Computed values

r2SCAN meta-GGA run on BaCu₃Si₂ (barium copper silicide) in C2/m, No. 12 finished: net spin moment = 0.00 μB per atom
r2SCAN meta-GGA run on Nb₂₄B₁₆P in I4/m, No. 87, treated as non-magnetic finished: mass per unit volume = 7.65 g/cm3, cohesive energy (E_coh) = 6.84 eV per atom, electronic density of states at the Fermi level N(E_F) = 0.292 per eV per atom
r²SCAN+rVV10 run on ScAl2B6 in P6/mmm finished: mass per unit volume = 3.40 g/cm3, energy above the convex hull of competing phases = 33 meV atom⁻¹, cohesive energy (E_coh) = 5.86 eV per atom, electronic density of states at the Fermi level N(E_F) = 0.16 per eV per atom
r2SCAN meta-GGA run on intermetallic HfVTc in Imma, No. 74 finished: mass per unit volume = 11.06 g/cm3, energy above the convex hull of competing phases = -24 meV atom⁻¹, cohesive energy (E_coh) = 6.17 eV per atom, electronic density of states at the Fermi level N(E_F) = 0.53 per eV per atom
r²SCAN+rVV10, against HSE06's band edges run on K2SnSe2 in P21/c, Cu on Sn's site finished: acceptor energy level E_A measured from the top of the valence band = 1.29 eV, distance of the deepest charge transition level from the closer band edge = 0.42 eV
an optimally tuned hybrid with spin-orbit coupling run on zinc telluride finished: calculated energy band gap = 2.32 eV [observed: band gap = 2.25 eV (cubic, 300 K)]
r²SCAN+rVV10 run on Mn₂TiS₆ (manganese titanium sulfide) in P-3m1, No. 164 finished: elongation ratio of the Wulff shape = 1, equilibrium crystal shape (ECS) flatness = 4.39, fraction of the Wulff shape covered by the predominant {hkl} family = 66 %, Wulff-shape surface energy Σγ_hkl A_hkl/ΣA_hkl = 0.37 J m⁻², formation energy of a 5 nm nanoparticle = -0.958 eV per atom, Wulff crystal sphericity = 0.65
HSEsol run on CaCd₃Zn₈Te₁₂ (calcium cadmium zinc telluride) in P1, No. 1 finished: calculated band gap in the presence of spin-orbit coupling = 1.71 eV, mass per unit volume = 5.52 g/cm3, energy above the convex hull of competing phases = 47 meV atom⁻¹
r²SCAN+rVV10 run on ScInS₃ (scandium indium sulfide) in I4₁/amd, No. 141, treated as non-magnetic finished: mass per unit volume = 3.68 g/cm3, cohesive energy (E_coh) = 4.68 eV per atom
RPBE run on FeNiSi (iron nickel silicide) in Pnma, No. 62, (101) facet, slab: large finished: DFT (RPBE) adsorption energy for Cl* = -1.03 eV, adsorption energy of OH calculated with the RPBE functional = -0.09 eV, Cl adsorption energy minus OH adsorption energy (RPBE) = -0.938 eV
r2SCAN meta-GGA run on NaCu7P16 in P1 finished: high-frequency dielectric constant ε_∞ (r2SCAN) = 13.68
HSE06 hybrid DFT run on LaBiO₂I₂ in P4mm, No. 99 finished: calculated minimum direct energy gap = 2.76 eV